Within r2SCAN+SOC, the lanthanum platinum arsenide LaPtAs (Cmcm) is found to have a density of states N(E) averaged over approximately E$_F$ ± 0.4 eV of 0.319 states/eV per atom.
ZrAs2O6F2 (P-3m1) was studied in r2SCAN+D3(BJ) (remark: without LO-TO splitting), where its highest phonon wavenumber at q = 0 (without LO–TO splitting) equals 1021 1/cm.
Within QSGW, the beryllium cadmium oxide BeCdO$_2$ (I-42d) (P = 3 GPa) is found to have a computed minimum vertical band gap of 4.181 eV.
Within r2SCAN, rutile-type ZrO$_2$ is found to have a unit cell dimension a of 4.870 angstrom, a c lattice constant of 3.260 angstrom, a mass density of 5.293 g cm⁻³, an average distance from each atom to its closest neighbor of 2.106 angstrom, a shortest O–neighbor distance in the first coordination shell of 2.106 angstrom and a distance from O to its farthest first-shell neighbor of 2.109 angstrom. When ZrO2 (monoclinic, P21/c) is measured, the density is 5.65 g/cm³.